triclinic PdSe₂I₆ in P-1, triclinic; optB86b-vdW (remark: the crystal is unstable); ΔE for release of solid I: -0.065 eV per I atom